According to rev-vdW-DF2, the reaction HCOOH* → CHOH* + O* on Ru(0001) precovered with 4.9 C2H5 per nm² (1.02 nm² cell) (remark: the layer has a lower arrangement that the search missed; the barrier may be too high, as the path starts above the reactants' lowest state; the search may have missed a lower arrangement of the layer) has a r(O···C) of the scissile bond in the transition structure of 1.87 Å, a magnitude of the imaginary vibrational wavenumber at the saddle point, slab kept rigid of 249 1/cm, a net QTAIM charge on the adsorbate in the transition state of -0.75 e and a zero-point energy correction to the forward activation energy of 0.00 eV.